First-principles data

Cu2 La1 Rh3 in P6/mmm, no. 191
functional: DFT (r2SCAN)
reflectance (λ = 450 nm): 57 %
reflectance (λ = 550 nm): 63 %
reflectance (λ = 633 nm): 66 %
reflectance (λ = 650 nm): 66 %